DFT results

When hexagonal Zr₃Ir₃SiP₂ in #189 is calculated with r²SCAN, the crystal density is 11.15 g/cm3, the cohesive energy E_c is 6.77 eV/atom and the total density of states (TDOS) at E_F is 0.468 per eV per atom.

When rhombohedral Sr₃Lu₄O₉ in #155 is calculated with r²SCAN, the crystal density is 7.50 g/cm3, the energy relative to competing phases is 68 meV per atom and the cohesive energy E_c is 6.50 eV/atom.

When tetragonal SrNiRhGa₂ in #129 is calculated with LDA, the crystal density is 7.50 g/cm3, the energy relative to competing phases is 34 meV per atom and the total density of states (TDOS) at E_F is 0.49 per eV per atom.

We ran r²SCAN on triclinic Rb₃MnCr₄Sb₂O₁₄ in #2 and found that its crystal density is 4.42 g/cm3, its energy relative to competing phases is 10 meV per atom and its cohesive energy E_c is 4.75 eV/atom.

When tetragonal CuHgBeAlTe₄ in #82 is calculated with r2SCAN+rVV10, the crystal density is 6.15 g/cm3, the energy relative to competing phases is 6 meV per atom and the cohesive energy E_c is 3.16 eV/atom.

We ran r2SCAN+rVV10 on monoclinic RbSc₁₃Ti₆S₃₂ in #10 and found that its crystal density is 2.66 g/cm3, its energy relative to competing phases is 43 meV per atom and its cohesive energy E_c is 5.45 eV/atom.

When trigonal NaTh₂Ga₂Ge₂N₂ in #164 is calculated with r²SCAN, the crystal density is 6.94 g/cm3, the energy relative to competing phases is 6 meV per atom, the cohesive energy E_c is 4.94 eV/atom and the total density of states (TDOS) at E_F is 0.27 per eV per atom.

When orthorhombic Tl₅GaS₄ in #59 is calculated with r2SCAN+rVV10, the crystal density is 7.00 g/cm3, the energy relative to competing phases is 51 meV per atom and the cohesive energy E_c is 3.22 eV/atom.

When monoclinic LiNb₆O₁₂ in #14 is calculated with r2SCANh, the crystal density is 5.86 g/cm3 and the energy relative to competing phases is 69 meV per atom.

We ran r2SCAN+rVV10 on rhombohedral NaYTe₂ in #166 and found that its crystal density is 4.87 g/cm3, its energy relative to competing phases is -111 meV per atom and its cohesive energy E_c is 4.19 eV/atom.

When rhombohedral BiMg₁₆Si₇O₃₁F in #160 is calculated with r2SCAN0, the crystal density is 4.04 g/cm3.

When hexagonal Hf₂Ta₂AlC₃ in #194 is calculated with r²SCAN, the crystal density is 12.07 g/cm3, the cohesive energy E_c is 7.73 eV/atom and the total density of states (TDOS) at E_F is 0.301 per eV per atom.

We ran r²SCAN on tetragonal MgTiVO₄ in #91 and found that its crystal density is 4.13 g/cm3, its energy relative to competing phases is -9 meV per atom and its cohesive energy E_c is 6.19 eV/atom.

When monoclinic Ta₆Au₃N₂ in #12 is calculated with r²SCAN, the crystal density is 16.70 g/cm3, the energy relative to competing phases is 66 meV per atom, the cohesive energy E_c is 6.70 eV/atom and the total density of states (TDOS) at E_F is 0.59 per eV per atom.

We ran r²SCAN on orthorhombic MgScHfN₃ in #44 and found that its crystal density is 7.15 g/cm3, its energy relative to competing phases is 2 meV per atom and its cohesive energy E_c is 6.27 eV/atom.

We ran r²SCAN on monoclinic vanadyl arsenate in #9 and found that its crystal density is 3.91 g/cm3, its energy relative to competing phases is -21 meV per atom and its cohesive energy E_c is 4.97 eV/atom.

When tetragonal CaBeBCN in #127 is calculated with r²SCAN, the crystal density is 2.71 g/cm3, the energy relative to competing phases is 14 meV per atom and the cohesive energy E_c is 5.73 eV/atom.

When rhombohedral strontium nitride fluoride in #166 is calculated with r²SCAN, the crystal density is 4.59 g/cm3, the energy relative to competing phases is -56 meV per atom and the cohesive energy E_c is 4.39 eV/atom.

When SmCoGe2 in Cmcm is calculated with r²SCAN, the crystal density is 8.17 g/cm3.

When tetragonal KAg₂SbS₄ in #121 is calculated with r2SCAN+rVV10, the crystal density is 4.26 g/cm3, the energy relative to competing phases is 10 meV per atom and the cohesive energy E_c is 3.26 eV/atom.

We ran r2SCAN+rVV10 on tetragonal Sr₄Mg₂RuO₄ in #139 and found that its crystal density is 5.03 g/cm3, its energy relative to competing phases is 97 meV per atom and its cohesive energy E_c is 4.83 eV/atom.

When rhombohedral CsC₄ in #166 is calculated with r2SCAN+rVV10, the crystal density is 2.65 g/cm3, the energy relative to competing phases is 18 meV per atom, the cohesive energy E_c is 6.39 eV/atom and the total density of states (TDOS) at E_F is 0.34 per eV per atom.

We ran r²SCAN on trigonal Zn₃TeSe₂ in #156 and found that its crystal density is 5.41 g/cm3, its energy relative to competing phases is 31 meV per atom and its cohesive energy E_c is 2.68 eV/atom.

When monoclinic AgPd₇S₈ in #10 is calculated with r²SCAN, the crystal density is 6.53 g/cm3, the energy relative to competing phases is 23 meV per atom, the cohesive energy E_c is 3.85 eV/atom and the total density of states (TDOS) at E_F is 0.25 per eV per atom.

We ran r²SCAN on orthorhombic FeCo₃Pt₂ in #65 and found that its crystal density is 13.43 g/cm3, its energy relative to competing phases is 65 meV per atom, its cohesive energy E_c is 5.18 eV/atom and its total density of states (TDOS) at E_F is 0.64 per eV per atom.

When tetragonal Au₂InAl₂Sn in #115 is calculated with BEEF-vdW, the crystal density is 8.39 g/cm3, the energy relative to competing phases is 32 meV per atom and the total density of states (TDOS) at E_F is 0.30 per eV per atom.

We ran PBEsol on tetragonal Mo₇Tc₂Pb in #129 and found that its crystal density is 10.94 g/cm3, its energy relative to competing phases is 68 meV per atom and its total density of states (TDOS) at E_F is 0.61 per eV per atom.

When orthorhombic LaNiZn in #62 is calculated with r²SCAN, the crystal density is 7.48 g/cm3, the energy relative to competing phases is 5 meV per atom, the cohesive energy E_c is 3.71 eV/atom and the total density of states (TDOS) at E_F is 0.69 per eV per atom.

We ran r²SCAN on TiFeCo2 in P4/mmm (no spin) and found that its crystal density is 8.25 g/cm3, its cohesive energy E_c is 4.58 eV/atom and its total density of states (TDOS) at E_F is 1.357 per eV per atom.

We ran r2SCAN+rVV10 on monoclinic Cu₂B₂SeS₃ in #5 and found that its crystal density is 4.61 g/cm3, its energy relative to competing phases is 17 meV per atom and its cohesive energy E_c is 4.47 eV/atom.

We ran r2SCAN+rVV10 on Sr3PbSe4 in P4/nmm and found that its crystal density is 5.43 g/cm3 and its cohesive energy E_c is 4.42 eV/atom.

We ran r2SCAN+rVV10 on cubic KNa₂SbSe₃ in #198 and found that its crystal density is 3.80 g/cm3, its energy relative to competing phases is -17 meV per atom and its cohesive energy E_c is 3.06 eV/atom.